Calculated properties

Crystal & Case & Theory & Result \\
\hline
4H-SiC & complex of chlorine replacing carbon and boron replacing silicon, 4H polytype, charge +1, spin 1/2, on the hexagonal site of C and the quasi-cubic site of Si, about C1 symmetry, nucleus: Si with 4 C at 1.89 to 1.91 Å and 1 Si at 2.64 Å, 2.64 Å from the atom with the most spin & DD-PBE0 on HSE06 geometries & net unpaired spin inside the atomic Voronoi polyhedron 0.054 electrons \\
monoclinic HfO$_2$ & complex of sulfur replacing oxygen and niobium replacing hafnium, charge -1, spin 1, on the O site with 3 Hf at a mean 2.08 Å, about C1 symmetry, nucleus: Hf with 6 O at 2.03 to 2.26 Å and 1 S at 2.53 Å, 3.48 Å from the atom with the most spin & HSE06 & net unpaired spin inside the atomic Voronoi polyhedron 0.010 electrons; l = 0 projected spin population in the atom's PAW sphere 0.001 electrons; integrated d spin density inside the atomic PAW sphere 0.007 electrons \\